Computed values

crystal	space group	functional	remark	result
YbCu4Ag	F-43m	r2SCAN	-	bulk modulus 110 GPa
C$_{16}$H$_{12}$O	P$\bar{1}$	r2SCAN+rVV10	-	gap slope with pressure -96.7 meV/GPa; computed gap slope with log volume 1.09 eV; computed least direct gap slope with log volume 1.15 eV; hydrostatic bulk modulus 11.2 GPa
CH10BN3	I41/amd	r2SCAN+rVV10	-	electron effective mass 4.00 electron masses
V$_{3}$O$_{7}$ (trivanadium heptoxide)	C2/c	r2SCAN+U	-	effective density of valence states at 300 K 7.9e+20 per cm³; distance to the next valence band of its spin 0.00 eV; distance to the valence top of the other spin 1.20 eV
TlRaIO$_{6}$	P312	r2SCAN	-	formation energy -1.18 eV per atom
CeAcN$_{2}$I	P2$_{1}$/m	r2SCAN+rVV10	-	nearest neighbours (Ce–N) 2.15 Å; nearest neighbours (Ac–N) 2.47 Å; nearest neighbours (Ce–I) 3.52 Å
CoPd$_{2}$F$_{9}$	C2	r2SCAN+U	-	electron density of states mass 1.7 m_e; effective density of conduction states at 300 K 5.4e+19 per cm³; distance to the next conduction band of its spin 0.28 eV; distance to the conduction bottom of the other spin 0.32 eV; hole mass 2.5 m_e; hole density of states mass 1.5 m_e
CaPdSi$_{3}$	I4mm	r2SCAN	-	formation energy -0.52 eV per atom
Y3AuO6	P-1	r2SCAN	-	mean Bader basin volume (Y) 12.4 Å³; mean Bader basin volume (Au) 17.5 Å³; mean Bader basin volume (O) 13.5 Å³
Ba4Pd2PtO10	P21/c	r2SCAN	-	hole mass (along c) 2.9 m_e; hole mass (along b) 31 m_e; hole mass (normal to the bc plane) 38 m_e
SrAlH$_{5}$	Pbcm	r2SCAN	-	electron mass (along b) 0.32 m_e; electron mass (along a) 1.0 m_e; electron mass (along c) 1.5 m_e
Ta$_{4}$NbMo$_{3}$	Pmmm	r2SCAN	metallic, and in good metals electrons carry most of the heat	bulk over shear modulus 3.96; longitudinal sound speed 4.70 km/s; transverse sound speed 2.05 km/s; mean sound speed 2.31 km/s; Debye temperature 268 K; minimum lattice thermal conductivity 0.74 W/(m K)